{"compound": "Sc11Zn4Al9", "space_group": "No. 65", "method": "DFT-r2SCAN", "Sc 3d orbital occupancy per atom": 2.0, "centre of gravity of the occupied Sc 3d states with respect to the Fermi energy [eV]": -1.66, "Zn 3d orbital occupancy per atom": 9.9, "centre of gravity of the occupied Zn 3d states with respect to the Fermi energy [eV]": -7.62, "Al 3p orbital occupancy per atom": 2.6, "centre of gravity of the occupied Al 3p states with respect to the Fermi energy [eV]": -2.56}